Calculated properties

Rh2CuGe(110) slab in #225, Rh2CuGe termination above Rh2CuGe by r²SCAN => surface energy per unit area 1.75 J/m^2
Co2HfGa in Fm-3m, (111) surface, ending in half a plane of Hf over Co by r²SCAN => surface energy per unit area 2.65 J/m^2
YScGeO5(100) slab in #15, O termination above O and YScGeO by r²SCAN => surface energy per unit area 0.70 J/m^2
La3WO6(BO3) in #173, (10-10) facet, 2 O termination above O by r²SCAN => surface energy per unit area 1.04 J/m^2
hexagonal GeSb2Te4(10-110) slab in #166, Te termination above Sb by r²SCAN+rVV10 => surface energy per unit area 0.34 J/m^2
rutile NiF2(101) slab in #136, F termination above Ni by r²SCAN+U => surface energy per unit area 0.89 J/m^2
EuAl2Ge2 in P-3m1, (10-11) surface, ending in Al over Ge by r²SCAN => surface energy per unit area 0.67 J/m^2
MnCr2Se6 in C2/m, (20-1) surface, ending in 3 Se over MnCr2 by r²SCAN+rVV10 => surface energy per unit area 0.25 J/m^2